First-principles data

* Ca2Nb2SnGe [Cmcm], -1% uniaxial strain along [010]: DFT (r2SCAN) calculated energy band gap 0.00 eV
* Zn2Cd5Te7 [R3m, no. 160]: DFT (r2SCAN) harmonic mean of the directional hole effective masses 0.222 mₑ
* A15 IrV3 [Pm-3n, no. 223], biaxially strained by +2.4% in the (110) plane, cell otherwise fixed: DFT (r2SCAN) ΔE vs. the undeformed cell 26.71 meV/atom, average in-plane normal stress (+ tensile, − compressive) 12.76 GPa
* B2 strontium telluride: hybrid DFT (HSE06) lattice parameter a 4.068 angstrom, density ρ 5.310 g/cc, average nearest-neighbor distance 3.523 angstrom, minimum first-shell distance around Te 3.523 angstrom, maximum first-shell bond length around tellurium 3.523 angstrom; vs lab value: SrTe (rock-salt, Fm-3m): density = 4.83 g/cm³
* Pt2Rb3CsSb4 [Amm2, no. 38]: SCAN (remark: doubtful: it includes the strain energy of another functional's geometry) formation energy -0.59 eV atom⁻¹
* SnCdPb2Te4 [R3m, no. 160]: DFT (r2SCAN) mean atomic volume 32.5 Å3/atom
* HfPdAu6 [C2/m], C2/m order with 50% unlike pairs: DFT (PBEsol) mean atomic volume 17.0 Å3/atom
* ZrLi3NaSe2S2 [Cmm2, no. 35]: hybrid DFT (HSE06) strong-absorption onset (α = 10 μm⁻¹) 4.326 eV, reflectivity at 589 nm 12.18 %, index of refraction n for 589 nm light 2.072, Im(ñ) at 589 nm 0.000, index of refraction n for 193 nm light 2.124, Im(ñ) at 193 nm 1.148
* Si3GeC4 [Amm2, no. 38]: MACE-MPA-0 (machine-learned potential) mean atomic volume 11.5 Å3/atom
* CuNi6Pt [P4/mmm, no. 123]: DFT (PBEsol) mean atomic volume 11.1 Å3/atom
* In5Cu3Co2 [P3m1, no. 156], under 16 GPa pressure: MS-B86bl magnetic moment 0.22 μB/atom
* NbGeAs [P4/nmm, no. 129]: vdW-DF3-opt1 mean atomic volume 16.9 Å3/atom
* H4MnO2Cl2 [C2/m, no. 12], uniaxial strain ∥ [001]: +3%: mBJ (remark: not the ground state; doubtful) harmonic mean of the directional hole effective masses 2.774 mₑ
* GaRh8 [I4/mmm, no. 139]: DFT (r2SCAN) density ρ 11.91 g/cc, average nearest-neighbor distance 2.678 angstrom, lattice parameter a 8.075 angstrom, cell parameter along the c axis 3.820 angstrom, Rh-site bond length averaged over the 12 nearest neighbours 2.694 angstrom
* ULi4Na2O6 [P-3m1, no. 164]: r²SCAN+D3(BJ)-ATM (remark: doubtful) electron effective mass 5.70 mₑ
* Cd4SnSe5 [R-3m]: DFT (PBEsol) mean atomic volume 23.1 Å3/atom
* C16H12N8Se2 [P-1, no. 2], under 1.5 GPa pressure: SCAN0 calculated energy band gap 3.66 eV
* C16H4Cl4N4 [P-1, no. 2], biaxial ε_∥ = +1%, (010) plane: evGW0@r²SCAN calculated energy band gap 3.32 eV
* TiHf2Mg2 [I4/mmm, no. 139]: PBEsol+DMFT largest long-lived d-shell local moment in the paramagnetic state 0.081 Bohr magnetons, max. d-shell μ_inst 1.624 Bohr magnetons, QP mass enhancement 1.039
* InGa6As7 [R3], on the lattice of InGa6P7: r²SCAN+SOC calculated lowest direct band-gap energy E_dir 1.528 eV
* Rh2CoPtAl4 [R-3m], +2% biaxial strain in the (0001) plane, other dimensions held: DFT (PBEsol) average nearest-neighbor distance 2.517 angstrom, minimum first-shell distance around Al 2.475 angstrom, maximum first-shell bond length around aluminum 3.115 angstrom
* YTeF [P63/mmc], +3.6% uniaxial strain along [11-20]: hybrid DFT (HSE06) mean atomic volume 24.8 Å3/atom
* Bi2HgAgSr2 [P3m1, no. 156], biaxial ε_∥ = -0.75%, (0001) plane: DFT (r2SCAN) out-of-plane strain normal to (0001) 0.731 %
* SnGa2Pd3Sr3 [Imm2, no. 44]: hybrid DFT (HSE06) mean density of states in a window of roughly ±0.4 eV centred on E_F 0.387 states/eV per atom